With DFT (r2SCAN), we obtain for monoclinic Ba₂MgPd₂ [#12] a mean Bader charge (Ba) of 1.09 e, a mean Bader charge (Mg) of 1.30 e and a mean Bader charge (Pd) of -1.74 e.
With DFT (r2SCAN), we obtain for SrMn6Ge6 [Cmmm] a mean Bader charge (Sr) of 1.28 e, a mean Bader charge (Mn) of 0.48 e and a mean Bader charge (Ge) of -0.69 e.
Calculations on K3Ag(SCN)4 [P21/c] with DFT (r2SCAN) yield a mean Bader charge (K) of 0.87 e, a mean Bader charge (Ag) of 0.44 e, a mean Bader charge (C) of 0.56 e, a mean Bader charge (N) of -1.41 e and a mean Bader charge (S) of 0.09 e.
With DFT (r2SCAN), we obtain for monoclinic Ag₆ScZr [#12] a mean Bader charge (Sc) of 1.62 e, a mean Bader charge (Zr) of 1.62 e and a mean Bader charge (Ag) of -0.54 e.
With DFT (r2SCAN), we obtain for orthorhombic AgPt₁₄Sb [#65] a mean Bader charge (Pt) of -0.09 e, a mean Bader charge (Ag) of 0.26 e and a mean Bader charge (Sb) of 0.99 e.
With r2SCAN+U, we obtain for rhombohedral AtNaNi₂O₆ [#146] a mean Bader charge (Na) of 0.88 e, a mean Bader charge (Ni) of 1.36 e, a mean Bader charge (At) of 3.19 e and a mean Bader charge (O) of -1.13 e.
Calculations on rhombohedral NaO₃Os [#146] with DFT (r2SCAN) yield a mean Bader charge (Na) of 0.90 e, a mean Bader charge (Os) of 1.91 e and a mean Bader charge (O) of -0.94 e.
With r2SCAN+rVV10, we obtain for CsRbTlBi [Imm2] a mean Bader charge (Cs) of 0.66 e, a mean Bader charge (Rb) of 0.72 e, a mean Bader charge (Tl) of -0.28 e and a mean Bader charge (Bi) of -1.09 e.
With r2SCAN+rVV10, we obtain for rhombohedral Dy₃Rb₃S₈U [#166] a mean Bader charge (Rb) of 0.82 e, a mean Bader charge (Dy) of 1.96 e, a mean Bader charge (U) of 2.13 e and a mean Bader charge (S) of -1.31 e.
Calculations on tetragonal BaInMg₂ [#129] with DFT (r2SCAN) yield a mean Bader charge (Ba) of 1.11 e, a mean Bader charge (Mg) of 0.68 e and a mean Bader charge (In) of -2.47 e.
With DFT (r2SCAN), we obtain for tetragonal MgNi₄Zn₅ [#123] a mean Bader charge (Mg) of 1.52 e, a mean Bader charge (Ni) of -0.26 e and a mean Bader charge (Zn) of -0.10 e.
Calculations on orthorhombic Au₅PtZn₆ [#71] with DFT (r2SCAN) yield a mean Bader charge (Pt) of -0.87 e, a mean Bader charge (Au) of -0.59 e and a mean Bader charge (Zn) of 0.64 e.